First-principles data

formula & space group & case & method & remark & result \\
\hline
Au on Ta's site in amorphous Ta2N & - & mean over sites & RPBE on r2SCAN geometries & not checked against measurements; a learned potential made the glass; only 2 sites gave a value; sites were chosen for an easy hop of the host's atom & vacancy-mediated migration barrier into an adjacent Ta vacancy 0.21 eV \\
surface step Ru(CH2CHCH2)* + O* → Ru(CH2CCH2)* + OH* on the (0001) face of ruthenium & - & - & harmonic transition-state theory on optB88-vdW//rev-vdW-DF2 & the same calculation in rev-vdW-DF2 missed its lab check on barriers & log10 k_fwd (s⁻¹ per site, unit coverages) at 200 °C -6.5; log10 k_fwd (s⁻¹ per site, unit coverages) at 300 °C -3.2; log10 k_fwd (s⁻¹ per site, unit coverages) at 400 °C -0.9; log10 of the site-normalized backward rate constant in s⁻¹ at unit coverages, 300 °C 3.5 \\
MoOF2 adsorbed on Mo(110) with an O precoverage of 10.7 nm⁻² & - & 1.12 nm² cell & rev-vdW-DF2 & the layer rearranges into a higher form than its reference, and a lower one may exist; an adsorbed state may be short-lived; the layer has a lower arrangement that the search missed & adsorbate net charge from Bader charge analysis -0.72 e; Δφ on adsorption 0.44 eV; harmonic ν_max of the adsorbate 663 cm^-1 \\
interstitial O atom in a stack of amorphous SiO2 between two W(110) electrodes, with 1.8 excess O atoms per nm² & - & 1.2 Å from the electrode's outer plane at interface 1, 8.8×10¹³ per cm² & PBEsol & one site in one model; not checked against measurements & defect formation energy at the electrode Fermi level, referenced to O2 molecules -4.22 eV \\
amorphous In-Ga-Zn oxide (In:Ga:Zn = 2:1:2) & - & In atom (bonded to 4 O at 2.02 to 2.12 Å), defect-free, quenched sample 2 & HSE06 on r2SCAN geometries & such values missed their lab check, which had only other elements; a learned potential made the glass; the sign means little, as η is near 1 & ¹¹⁵In quadrupolar coupling constant C_Q -217 MHz \\
a-HfO2 slab with 6.7 surface OH per nm² & - & reaction [C4H9S]* + Hf(MeCp)2Me2 → Me* + [C4H9S]Hf(MeCp)2Me (Hf(MeCp)2Me2 = dimethylbis(methylcyclopentadienyl)hafnium) at a full inhibitor layer of butanethiol (bound by BuSH + OH* → C4H9S* + H2O; 3.3 per nm²), 1.19 nm² cell, gas at 10 Pa & transition-state theory on HSE06-D3(BJ)//r2SCAN+rVV10 & not checked against measurements; an unconfirmed saddle; one patch of a glass that a learned potential made; with estimated vibrations & Arrhenius activation energy of the reaction from the adsorbed state at 250 °C 1.45 eV; log10 of the rate constant from the adsorbed state in s⁻¹ at 250 °C -3.1; log10 of the probability of reaction per gas-surface collision at 250 °C -14.4 \\
wurtzite ZnO with Na on 8.33% of the cation sites and Y on 8.33% of the cation sites & - & stress-free, one quasi-random Zn40Na4Y4O48 cell & r²SCAN & the same calculation in HSE06 missed its lab check & calculated band gap (counting any defect levels) 1.38 eV \\
rutile SnO2 & P42/mnm & In on Sn's site, in its lowest form at each charge & HSEsol & not checked against measurements & (0/-1) CTL above the VBM 0.45 eV; ∂(ε(0/-1) − E_VBM)/∂P -4 meV/GPa; d[EC − ε(0/-1)]/dP 57 meV/GPa \\
gas-phase reaction Hf(MeCp)2(CH3)2 + Si(NH2)4 → Hf(NHSi(NH2)3)(MeCp)2(CH3) + CH4 & - & second reactant: a molecular model of an amino group; surface modeled: silicon nitride & PBE0-D3(BJ)//ωB97X-D3(BJ) & not checked against measurements & enthalpy change of the reaction at 298 K -114.3 kJ/mol \\
formation of Si(OOH)(OSiH3)3 and H2 from H2O2 and SiH(OSiH3)3 in aqueous solution & - & undissociated molecules at 1 mol/L in pure water, no explicit solvent & r2SCAN-D4/SMD//B3LYP-D4 & checked against only a few measurements & G(products) − G(reactants) at 25 °C -68.9 kJ/mol \\
α-AlF3(01-12) with one added AlF3 unit & - & ligand transfer F* + TiCl4 → Cl* + TiFCl3, which hands Cl to the added Al atom (originally bonded to 5 F), 1.92 nm² cell & transition-state theory on rev-vdW-DF2//r2SCAN+rVV10 & r2SCAN+rVV10 missed its lab check on barriers; a higher saddle may lie on the way; a lower path may exist; the barrier may be largely the molecule's release from another site & log10 of the reaction rate per free site (s⁻¹) from the gas at 1 Torr and 250 °C -2.2; log10 of the reaction rate per free site (s⁻¹) from the gas at 1 Torr and 350 °C -1.7; log10(k/s⁻¹) from the adsorbed state at 150 °C -4.4; log10(k/s⁻¹) from the adsorbed state at 250 °C -1.0; log10(k/s⁻¹) from the adsorbed state at 350 °C 1.4 \\
AlHF adsorbed on Al-terminated γ-TiAl(110) & - & - & RPBE//rev-vdW-DF2 & the same calculation in rev-vdW-DF2 missed its lab check & energy of formation from Al(s) and HF(g) -1.86 eV \\
aqueous [Hf(SO4)(H2O)7]²⁺ ion & - & square antiprismatic, singlet, ligand bound by 1 sulfuryl O; ligand, in any protonation state: sulfate & B3LYP-D4/C-PCM with 12 explicit outer waters & - & mean bond length from Hf to the ligand's sulfuryl O 2.131 Å; mean Hf–O(aqua) distance 2.235 angstrom; number of H-bonds donated by the solute to the outer waters 11; number of H-bonds accepted by the solute from the outer waters 3 \\
t-Hf0.5Zr0.5O2:Gd (P42/nmc) with 6.25% Gd on the cation sublattice and 1.56% charge-compensating V_O on the O sublattice & - & clamped to the polar phase's (001) plane at +3% biaxial strain, in its own lowest orientation, one quasi-random Hf15Zr15Gd2O63 cell & LDA & the same calculation in r2SCAN+rVV10 missed its lab check; the tetragonal cell is distorted, and is tetragonal only on average & average clamped static dielectric constant 34.7; out-of-plane static dielectric constant (constant strain, c axis in plane) 26.8; smallest eigenvalue of the static εr tensor at zero strain change 24.0; intermediate principal static dielectric constant (strain-clamped) 28.3; highest principal static relative permittivity at constant strain 51.7 \\
gaseous GaHMe2 & - & - & PBE0-D3(BJ) & - & molecular dipole moment 0.60 D; orbital energy of the HOMO -7.66 eV; calculated HOMO-LUMO separation 6.71 eV; zero-point vibrational correction 203.4 kJ/mol; standard molar entropy at 298 K 322 J/(mol K); harmonic ν̃ of the most intense IR band 1936 cm^-1 \\
amorphous In2O3 & - & In atom (bonded to 5 O; to 6 O without the defect; 3.22 Å from the defect) at interstitial H (charge -1; as a hydroxyl; nearest metals In at 2.7 Å, In at 2.9 Å, In at 2.9 Å, In at 3.0 Å and In at 3.2 Å) & r²SCAN & such values missed their lab check, which had only other elements; a learned potential made the glass; the structure isn't a minimum in HSE06; it may ionize in a larger cell; metals trap two of the electrons, and in HSE06 such forms are almost never as stable as charge +1; includes a lasting rearrangement of the glass; the sign means little, as η is near 1 & ¹¹⁵In quadrupolar coupling constant C_Q -212 MHz; asymmetry parameter η of the electric field gradient tensor 0.96 \\
CH3N(CH)CH3* → CH3N(C)CH3* + H* on Al/Rh-terminated RhAl(110) & - & - & r2SCAN+rVV10//rev-vdW-DF2 & not checked against measurements & ΔE of reaction with adsorbates at infinite separation -0.50 eV \\
N adlayer on the Cu(111) surface & - & 0.9 nm² cell & rev-vdW-DF2 & - & work function at a coverage of 1.1 per nm² 5.25 eV; mean Bader charge per adsorbate at 1.1 per nm² -0.90 e \\
clean Ge(100)-p(2×2) with buckled dimers & - & Cl atom (in ClMoO2; bonded to Mo) of the adsorbed product of the step MoO2Cl2 → MoO2Cl* + Cl*, coverage 0.78 per nm² & HSE06 ΔSCF on r2SCAN+rVV10 geometries & not checked against measurements; the product may have lower forms; less sure, as electrons probably drifted into a level that the hole pulls down & Cl 2p3/2 core-electron binding energy shift (ΔCEBE) relative to Cl bound to Mo in an isolated MoO2Cl2 molecule -3.12 eV \\
reaction Ni(dmap)2* + H* → Ni(dmap)* + Hdmap* on Ni/Si-terminated NiSi(111) & - & Hdmap: 1-dimethylamino-2-propanol, dmap: 1-dimethylamino-2-propoxide & r2SCAN+rVV10//rev-vdW-DF2 & this method puts whole depositions too far uphill & ΔE of reaction with adsorbates at infinite separation -1.71 eV \\
amorphous Si3N4, surface groups: 4.3 NH2/nm² + 4.3 NH/nm² & - & MoCl5 adsorbed on a full inhibitor layer of acetic acid (bound by AcOH + NH2* → C2H3O2* + NH3; 4.3 per nm²), 1.16 nm² cell & r2SCAN+rVV10 & not checked against measurements; one patch of a glass that a learned potential made; the slab has a lower form & energy of molecular adsorption, with negative values meaning bound -0.86 eV \\
monoclinic (P21/c) HfO2 with Mg on 3.12% of the cation sites and compensating vacancies on 1.56% of the O sites & - & clamped to the polar phase's (111) plane at +3% biaxial strain, in its own lowest orientation, one quasi-random Hf31MgO63 cell & LDA & not checked against measurements & average clamped static dielectric constant 18.3; clamped out-of-plane static dielectric constant, long axis tilted ~55° and 2-fold axis ~55° from the film normal, the normal lying within the obtuse angle 18.8; direction-averaged optical permittivity 5.03; smallest eigenvalue of the static εr tensor at zero strain change 15.1; intermediate principal static dielectric constant (strain-clamped) 19.4; highest principal static relative permittivity at constant strain 20.5 \\
gaseous SiCl3(OSiH3) & - & name: trichloro(siloxy)silane & ωB97M-V//ωB97X-D3(BJ) & not checked against measurements & ionization energy without geometry relaxation 11.65 eV; adiabatic ionization potential 10.66 eV; adiabatic electron affinity Eea 0.45 eV; VDE (anion) 2.75 eV \\
isolated neutral He–Ga atom pair & - & lowest electronic state found, relative to the separate atoms & scalar-relativistic MP2 & not checked against measurements & two-body interaction energy at 1.3 Å separation 4.039 eV; two-body interaction energy at 1.4 Å separation 2.881 eV; two-body interaction energy at 1.5 Å separation 2.094 eV; two-body interaction energy at 1.6 Å separation 1.542 eV; two-body interaction energy at 1.8 Å separation 0.847 eV; two-body interaction energy at 2 Å separation 0.460 eV \\
tetragonal LuCu4Al8 & I4/mmm, No. 139 & r2SCAN structure & PBEsol + Boltzmann transport with a constant mean free path & the same calculation in r2SCAN missed its lab check; a component's sign depends on the scattering that is assumed & ordinary low-field Hall coefficient RH for B ∥ a at 295 K (negative for electrons) 2.09 ×10⁻¹⁰ m³/C; weak-field ordinary Hall constant at 295 K for a c-axis field (positive if hole-like) -0.269 ×10⁻¹⁰ m³/C; orientationally averaged weak-field ordinary Hall coefficient at 295 K 1.30 ×10⁻¹⁰ m³/C \\
a 4-atom Pd cluster on W(110) & - & lowest form found, unreacted with the surface & RPBE & the same calculation in r2SCAN+rVV10 missed its lab check; this method wrongly makes the bulk metal magnetic & E_form per atom (vs. bulk metal) -0.91 eV \\
bare TiN(100) slab & - & reaction [C5H7O2]* + Hf(NMe2)4 → NMe2* + [C5H7O2]Hf(NMe2)3* (Hf(NMe2)4 = tetrakis(dimethylamido)hafnium) at a full inhibitor layer of acetylacetone (enol) (bound by Hacac → C5H7O2* + ½ H2; 3.4 per nm²), 1.78 nm² cell & optB88-vdW//r2SCAN+rVV10 & not checked against measurements; from a constrained structure, not a true saddle; its electronic state is in doubt & reaction barrier from the adsorbed state 3.78 eV \\
amorphous SiO2 with 1.4 free OH per nm² & - & etch step (*O)3Si(OH) + HCl(g) → (*O)2SiCl(OH) + *OH (HCl breaking the Si-O back bond), at the Si that starts bonded to O at 1.62, O at 1.64, O at 1.64 and O at 1.66 Å, whose 1.66 Å bond breaks, 1.45 nm² cell & transition-state theory on HSE06-D3(BJ)//r2SCAN+rVV10 & r2SCAN+rVV10 missed its lab check on barriers; one patch of a glass that a learned potential made; one site of one small amorphous model; other bonds change too; the surface is metastable, as it has a lower form & log10 of the reaction rate per free site in s⁻¹ from the gas phase at 1 Torr and 25 °C -11.8; log10 of the reaction rate per free site in s⁻¹ from the gas phase at 1 Torr and 250 °C -5.9; log10 of the reaction rate per free site in s⁻¹ from the gas phase at 1 Torr and 600 °C -2.7; log10(k/s⁻¹) for barrier crossing from the adsorbed state at 25 °C -9.3; log10(k/s⁻¹) for barrier crossing from the adsorbed state at 250 °C -0.1; log10(k/s⁻¹) for barrier crossing from the adsorbed state at 600 °C 4.7 \\
4H polytype of SiC (P6₃mc) with aluminum substituted for 2.08% of its silicon atoms (1.0×10²¹ dopants per cm³) & - & periodic array of neutral dopants, site beside 4 C (hexagonal), at the undoped r2SCAN lattice, site symmetry 3m, no spin-orbit coupling & LAK on r2SCAN geometries & not checked against measurements; another form is close in energy, and other methods may prefer it & zone-folding-corrected Fermi velocity ratio vF(doped)/vF(undoped band) 0.92; unfolded spectral weight at the Fermi level 90 %; Al character of the band at the Fermi surface 1.9 %; Fermi-surface band character from the original atom on the dopant site, before substitution 0.6 % \\
Si(100)-(2×1), with one H on each dimer atom & - & (2,4-dimethylpentadienyl)(ethylcyclopentadienyl)ruthenium adsorbed, 1.18 nm² cell & rev-vdW-DF2//r2SCAN+rVV10 & not checked against measurements; crowded by its periodic images & energy of molecular adsorption, with negative values meaning bound -0.63 eV \\
ScAl7N8 & Cm & interstitial Na, an ordered alloy, with the pure elements as reservoirs & HSE06 & a lower state may be missing; not checked against measurements & formation energy for EF in the middle of the band gap 3.45 eV; defect charge state q (EF at midgap) 1 e; defect formation energy at the valence band maximum (q = +1) 0.76 eV; defect formation energy at the valence band maximum (q = 0) 5.77 eV \\
gas-phase dissociative ionization e⁻ + SiCl2(OMe2) → SiCl(OMe2)⁺ + Cl + 2 e⁻ & - & - & CCSD(T)//ωB97X-D3(BJ) & not checked against measurements & thermochemical onset at 0 K 10.23 eV \\